Simulation summary

| Crystal | Symmetry | Case | expt. | Method | Remark | Result |
|---|---|---|---|---|---|---|
| niobium arsenide (NbAs) | P-6m2, hexagonal | - | NbAs (tetragonal, I41md): density 7.93 g/cm³ | PBEsol | - | D_calc 8.134 g/cm³; avg. NN distance rNN 2.608 Å; a 3.382 Å; lattice parameter c 3.459 Å; ⟨dNN⟩ (As site, 6-fold coordination) 2.608 Å |
| Bi4 Ca1 O8 Sr1 | Cm, monoclinic | ε_biax = -1.2% in the (100) plane | - | r2SCAN+D3(BJ) | - | ΔE vs. the undeformed cell 1.461 meV atom⁻¹; direction-averaged in-plane stress σip (positive for tension) -1.135 GPa |
| C1 O1 Zr2 | R-3m, rhombohedral | - | - | MS0 | - | ΔEf -1.89 eV per atom |
| Hg4AsP7 | P1 | - | - | HISS | - | volume 23.1 Å^3/atom |
| Pt2Si | I4/mmm | - | - | HSE12 | without LO-TO splitting | top zone-centre optical mode 335 cm⁻¹ |
| B1 C1 Ni4 Sc2 Si2 | Amm2, orthorhombic | - | - | vdW-DF3-opt2 | - | mean density of states in a window of roughly ±0.2 eV centred on EF 0.685 states/eV per atom |
| Cr1 Mo1 | Fd-3m, cubic | same cell size and shape as VMo | - | r2SCAN | - | avg. NN distance rNN 2.657 Å; ⟨dNN⟩ (Cr site, 8-fold coordination) 2.657 Å |
| hydrogen (H) | Pa-3, cubic | pressurized to 1 GPa | - | PET-OMAD-S+D3(BJ) (machine-learned potential) | - | frequency of the lowest Γ-point optical mode (negative values denote imaginary frequencies) -278.1 cm⁻¹ |
| Si1 Y2 | R-3m, rhombohedral | - | - | PBEsol | - | frequency of the lowest Γ-point optical mode (negative values denote imaginary frequencies) 134.9 cm⁻¹ |
| F2 Ni1 O2 | P-1, triclinic | +2.4% uniaxial strain parallel to [010] | - | r2SCAN+rVV10 | - | mean transverse strain ε_trans -0.607 % |
| C2 Ga1 Si1 Zr4 | P-6m2, hexagonal | - | - | HSE06 | - | elastic modulus C33 267.7 GPa; elastic modulus C44 109.4 GPa; Poisson's ratio (Voigt–Reuss–Hill average) 0.219; longitudinal wave speed cL in a polycrystal 6.844 km s⁻¹; polycrystalline shear wave velocity 4.106 km s⁻¹; Debye temperature from elastic constants 531.8 K |
| NiAs-type SnCu | P6_3/mmc, hexagonal | - | - | BLYP | - | mean density of states in a window of roughly ±0.2 eV centred on EF 0.363 states/eV per atom; average electron speed at the Fermi level 11.21 10⁵ m/s |
| Cd1 Hg4 S1 Se2 Te2 | Cm, monoclinic | - | - | SevenNet-l3i5 (machine-learned potential) | - | volume 32.2 Å^3/atom |
| Cd7 Se6 Te1 | R3m, rhombohedral | - | - | rev-vdW-DF2 | doubtful: it includes the strain energy of another functional's geometry | ΔEf -0.53 eV per atom |
| Fe2Ga2S5 | P-3m1 | - | - | rVV10 | not the ground state | mean density of states in a window of roughly ±0.2 eV centred on EF 0.835 states/eV per atom; electron spin polarization in an energy window around EF -64.00 %; maximum spin magnetic moment on a single atom 3.241 μB |
| Cl2 Na1 | I4/mmm, tetragonal | - | - | RS-DDH+SOC | - | calculated energy band gap 6.00 eV |